Compound  Symmetry  Case  Theory  Remark  Calculated E_g [eV]  lab value
InRu2Y3  P4/mmm, no. 123  -  HSE06  -  0.00  -
Ga3B2As4Sb  Cm, no. 8  cell parameters taken from In3B2As4Sb  r²SCAN  -  0.24  -
Th2NAsO  P1, no. 1  -  r2SCAN+rVV10  -  0.99  -
Ni4Mn4Fe  I4/mmm, no. 139  -  PBEsol+DMFT  not the ground state  0.00  -
Al3Pd2U  P6/mmm, no. 191  -  HSE06  not the ground state  0.00  band gap = 0 eV (a metal, no gap)
C2H6Se2  P2_12_12_1, no. 19  -  r2SCAN+rVV10  -  3.66  -
cubic potassium cadmium trifluoride  -  -  HSE06  -  4.51  -
MgHg5Te6  P3m1  -  MN15  -  0.64  -